monoclinic La2MgCo (C2/m), (20-1) surface plane, terminated by La over Mg
functional: r²SCAN
isotropic part of the surface stress tensor (positive for tension): -0.3 N/m

Ca2BiVO6 (Cmc21), Sn on Bi's site
functional: DD-RSH-CAM
(0/+) thermodynamic transition level above the valence band edge: 2.95 eV
(0/+) thermodynamic transition level below the conduction band edge: 2.53 eV
(−/0) thermodynamic transition level above the valence band edge: 3.06 eV
(−/0) thermodynamic transition level below the conduction band edge: 2.42 eV